{"formula": "WN", "sg": "Pm-3m", "case": "interstitial Ca", "xc": "PBEsol on r2SCAN geometries", "remark": "not checked against measurements", "solution energy of Ca relative to bulk Ca [eV]": 0.36}
{"formula": "niobium diboride", "sg": "P6/mmm", "case": "Bi-for-B substitution", "xc": "optB86b-vdW on r2SCAN geometries", "remark": "not checked against measurements", "defect formation energy of dissolved Bi, chemical potentials fixed by bulk Bi and bulk B [eV]": 11.85}
{"formula": "molybdenum mononitride", "sg": "Pnma", "case": "P bound to the Mo vacancy, P next to 3 N, including the vacancy's formation, P taken from P2 gas, removed Mo referred to the pure element", "xc": "r2SCAN+rVV10 on rescaled r2SCAN geometries", "remark": "not checked against measurements; the defect's cell may have distorted, which slightly raises its energy", "dissolution energy neglecting zero-point vibrations [eV]": 2.57, "E_sol incl. r2SCAN ZPE [eV]": 2.61}
{"formula": "Pd2Si", "sg": "P-62m", "case": "Au on Si's site, the lowest of the inequivalent sites, rich limits set by the pure elements or spontaneous vacancies, ignoring other compounds", "xc": "PBEsol on r2SCAN geometries", "remark": "not checked against measurements", "Au impurity formation energy in the Pd-rich limit, referenced to bulk Au [eV]": -0.02, "Au impurity formation energy in the Si-rich limit, referenced to bulk Au [eV]": 2.27}
{"formula": "rhodium silicide", "sg": "Pnma", "case": "Fe-for-Si substitution", "xc": "DFT-r2SCAN", "remark": "not checked against measurements", "defect formation energy of dissolved Fe, chemical potentials fixed by bulk Fe and bulk Si [eV]": 2.57}
{"formula": "trinickel silicide", "sg": "Pm-3m", "case": "Pt-for-Ni substitution", "xc": "DFT-r2SCAN", "remark": "not checked against measurements", "defect formation energy of dissolved Pt, chemical potentials fixed by bulk Pt and bulk Ni [eV]": 0.17}